Computed values

Within r²SCAN, Yb2Ag7 (Cmcm) is found to have a K_0 of 78 GPa.

Ba7Au2In2 (Cmmm) was studied in r²SCAN, where its Ba 5d projected DOS at the Fermi level (states/eV per Ba atom) equals 1.07, its Au 5d projected DOS at the Fermi level (states/eV per Au atom) equals 0.029, its In 5s projected DOS at the Fermi level (states/eV per In atom) equals 0.030 and its In 5p projected DOS at the Fermi level (states/eV per In atom) equals 0.87.

Within r²SCAN, Ag7AuF12 (Immm) is found to have a D(E_F) with spin-orbit interaction of 0.22 per eV per atom.

Within r2SCAN+rVV10, PbHg2S2I2 (P4/mbm) is found to have a volume of 30.3 Å³ per atom.

ErCuSi (P63/mmc) was studied in r²SCAN, where its Er 5d projected DOS at the Fermi level (states/eV per Er atom) equals 0.66, its Cu 3d projected DOS at the Fermi level (states/eV per Cu atom) equals 0.078 and its Si 3p projected DOS at the Fermi level (states/eV per Si atom) equals 0.16.

Within r²SCAN, Mn2MoGe (I4/mmm) (remark: elastically unstable) is found to have a ρ of 8.11 g/cm^3.

Ce2BeSiC (P21/m) was studied in r²SCAN, where its V_zz(C) equals -0.91 ×10²¹ V/m² and its asymmetry parameter of the electric field gradient at C equals 0.55.

W3MoTe6Se2 (P-6m2) was studied in r2SCAN+rVV10, where its V_zz(Mo) equals -5.82 ×10²¹ V/m², its asymmetry parameter of the electric field gradient at Mo equals 0.00, its size of the Mo NMR quadrupolar coupling C_Q equals 3.10 MHz, its highest Mo NQR frequency equals 0.929 MHz, its V_zz(Se) equals -11.0 ×10²¹ V/m² and its asymmetry parameter of the electric field gradient at Se equals 0.00.